With r²SCAN+rVV10, we obtain for a surface Ru atom (bonded to 9 Ru, and to Sn of the adsorbate; 1.2 Å below the adsorbate-free surface's top heavy atom) beside intact adsorbed Sn(NMe2)4 on (0001) face of ruthenium with 25% of its hcp hollows filled by oxygen in a 2×2 superstructure (adsorption density 0.99 nm⁻²) (remark: at best metastable, as a reacted form is lower; a bond of the surface opens) a shortest bond length Ru-Ru of 2.56 Å, a longest bond length Ru-Ru of 2.76 Å and a bond length Ru-Sn (to the adsorbate) of 2.83 Å.